Within r²SCAN+rVV10, Ta3W3N4 (space group P4mm) (+0.75% uniaxial strain along [001]) is found to have an average DOS within approximately ±0.2 eV of the Fermi level of 0.260 states/eV per atom.
Within MS2, In2Cu (space group P-3m1, #164) is found to have an average DOS within approximately ±0.2 eV of the Fermi level of 0.341 states/eV per atom and a mean Fermi velocity ⟨vF⟩ of 11.29 10⁵ m/s.
Within PW91, MoNi (space group R-3m, #166) is found to have an average DOS within approximately ±0.2 eV of the Fermi level of 1.278 states/eV per atom and a mean Fermi velocity ⟨vF⟩ of 4.050 10⁵ m/s.
Within DFT-PBE, WNiSi2 (space group P4/mmm, #123) is found to have an average DOS within approximately ±0.2 eV of the Fermi level of 0.460 states/eV per atom and a mean Fermi velocity ⟨vF⟩ of 4.801 10⁵ m/s.
Within SCAN, WP2 (space group C2/m) is found to have an average DOS within approximately ±0.2 eV of the Fermi level of 0.232 states/eV per atom.
Within WC, TaTiSi2 (space group Cmmm, #65) (lattice parameters set to HfTiSi2 values) (remark: doubtful) is found to have an average DOS within approximately ±0.2 eV of the Fermi level of 0.590 states/eV per atom.
Within DFT-PBEsol, Hf4ZrC2N3 (space group Imm2, #44) is found to have an average DOS within approximately ±0.2 eV of the Fermi level of 0.271 states/eV per atom.
A sheet of NbWTe4 was studied in DFT-PBEsol, where its average DOS within approximately ±0.2 eV of the Fermi level equals 0.676 states/eV per atom.
FePt2Ni3 (space group P4/mmm, #123) (-2% equibiaxial strain in (001)) was studied in DFT-PBEsol, where its average DOS within approximately ±0.2 eV of the Fermi level equals 1.240 states/eV per atom, its DOS spin polarization near EF equals -50.30 %, its highest spin magnetic moment among all atomic sites equals 2.707 Bohr magnetons, its elastic strain energy equals 9.828 meV/atom and its direction-averaged in-plane stress σip (positive for tension) equals -6.789 GPa.
Within DFT-PBE, an isolated sheet of TaSe2 is found to have an average DOS within approximately ±0.2 eV of the Fermi level of 0.595 states/eV per atom and an average in-plane Young's modulus of the sheet of 76.65 N/m.
TiPtS2Se2 (space group P-3m1, #164) (ε_biax = +3% in the (0001) plane, all other strains zero) was studied in r²SCAN+rVV10 (remark: doubtful), where its average DOS within approximately ±0.2 eV of the Fermi level equals 0.242 states/eV per atom.
Within DFT (LDA), TlIn3SbBi3 (space group Amm2, #38) (+1.5% equibiaxial strain in (001)) (remark: doubtful) is found to have an average DOS within approximately ±0.2 eV of the Fermi level of 0.374 states/eV per atom.
VMoC2 (space group P4/mmm, #123) (lattice parameters set to VNbC2 values) was studied in DFT (LDA), where its average DOS within approximately ±0.2 eV of the Fermi level equals 0.574 states/eV per atom and its mean Fermi velocity ⟨vF⟩ equals 5.342 10⁵ m/s.
Within DFT-PBE, IrNi3Si4 (space group Pm, #6) is found to have an average DOS within approximately ±0.2 eV of the Fermi level of 0.272 states/eV per atom.
Within TPSS, Pd2Ni2SiGe3 (space group Pm) (+3.6% biaxial strain in the (001) plane) is found to have an average DOS within approximately ±0.2 eV of the Fermi level of 0.295 states/eV per atom.
NbWS4 (space group P-6m2, #187) (+1.6% equibiaxial strain in (0001)) was studied in vdW-DF-C09, where its average DOS within approximately ±0.2 eV of the Fermi level equals 0.450 states/eV per atom, its elastic strain energy equals 8.140 meV/atom and its direction-averaged in-plane stress σip (positive for tension) equals 4.241 GPa.
Within DFT (LDA), Zr2CN (space group P4/mmm, #123) (at 8 GPa) is found to have an average DOS within approximately ±0.2 eV of the Fermi level of 0.247 states/eV per atom and a mean Fermi velocity ⟨vF⟩ of 8.093 10⁵ m/s.
Within DFT-PBEsol, PtNi3GeSi3 (space group Pm, #6) (ε_biax = +4.5% in the (010) plane, all other strains zero) is found to have an average DOS within approximately ±0.2 eV of the Fermi level of 0.367 states/eV per atom, an elastic strain energy of 54.97 meV/atom and a direction-averaged in-plane stress σip (positive for tension) of 13.80 GPa.
Cd3Bi2 (space group Pn-3m, #224) was studied in DFT-PBEsol (remark: doubtful), where its average DOS within approximately ±0.2 eV of the Fermi level equals 0.403 states/eV per atom.
An isolated sheet of CrTe2 was studied in DFT-PBEsol (remark: not the ground state), where its average DOS within approximately ±0.2 eV of the Fermi level equals 0.581 states/eV per atom, its DOS spin polarization near EF equals 66.43 % and its highest spin magnetic moment among all atomic sites equals 3.109 Bohr magnetons.
HfPtSi2 (space group Pmn21) was studied in WC, where its average DOS within approximately ±0.2 eV of the Fermi level equals 0.289 states/eV per atom.
Ga2NP (space group P-3m1, #164) (lattice parameters set to Al2NP values) was studied in LDA (VWN), where its average DOS within approximately ±0.2 eV of the Fermi level equals 0.292 states/eV per atom and its mean Fermi velocity ⟨vF⟩ equals 10.14 10⁵ m/s.
Within DFT-PBEsol, SrRu2GeO6 (space group P4/mmm, #123) (at 2 GPa) (remark: doubtful) is found to have an average DOS within approximately ±0.2 eV of the Fermi level of 0.530 states/eV per atom and a highest spin magnetic moment among all atomic sites of 0.812 Bohr magnetons.
Zr4AlSiC2 (space group Pm, #6) (at 20 GPa) was studied in DFT-PBEsol, where its average DOS within approximately ±0.2 eV of the Fermi level equals 0.277 states/eV per atom.